First-principles data

[DFT-PBEsol] otherwise H-covered Si(001)-2×1, band of the rock of CH3 bonded to Si (mixed with the wag of SiH2 bonded to C and Ge; the higher in wavenumber of 2 such; 2 modes per cell) at the reacting site after the step SiH3CH3(g) → SiH2CH3* + H* (at the two atoms of one dimer (bare Ge and bare Ge)), 2.4 nm² cell (remark: not checked against measurements; the product may have lower forms; rough, from few k-points): infrared intensity (per cell, summed over both in-plane directions) = 230 km/mol
[rev-vdW-DF2] α-cristobalite SiO2(101) with 4.9 single silanols per nm², band of the bend of OH bonded to Mo and Si (one mode per cell) at the reacting site after the step Mo(CO)6 → Mo(CO)5* + CO, 1.6 nm² cell (remark: not checked against measurements; the product may have lower forms): infrared intensity (per cell, field normal to the surface) = 42 km/mol
[r²SCAN+rVV10] β-Si3N4(0001) with surface densities of 6.0 nm⁻² for NH2 and 6.0 nm⁻² for NH, band of the symmetric C-H stretch of CH3 bonded to O (3 modes per cell) at the reacting site after the step N-H* + Hf(OMe)4 → N-Hf(OMe)3* + MeOH, A_cell = 1.5 nm² (remark: not checked against measurements; the product may have lower forms): infrared intensity (per cell, field normal to the surface) = 100 km/mol